Calculated properties

r2SCAN+rVV10 gives tetragonal ZrO₂(100)/Cu₂ZnSnS₄(100) a work of separation of 0.491 J m⁻², a shortest interatomic distance across the interface of 1.67 Å and an interfacial dipole shift of -1.32 eV.
r2SCAN+rVV10 gives PtAl(100)/InNbO₄(111̄) a shortest interatomic distance across the interface of 1.77 Å and an interfacial dipole shift of -0.613 eV.